Calculated properties

- tetragonal perovskite SRO (I4/mcm, no. 140), -2.4% biaxial strain in the (001) plane: PW91 DOS within ~0.2 eV of E_F 0.495 states/eV per atom, degree of spin polarisation around E_F -18.69 %, highest spin magnetic moment among all atomic sites 1.152 Bohr magnetons; vs measured: unstrained SrRuO3 (perovskite, Pnma): ordered moment = 1.4 μB (for Ru, neutron diffraction)
- Ta2CrN3 (P-6, no. 174): TPSS DOS within ~0.2 eV of E_F 0.308 states/eV per atom, degree of spin polarisation around E_F 67.05 %, highest spin magnetic moment among all atomic sites 1.384 Bohr magnetons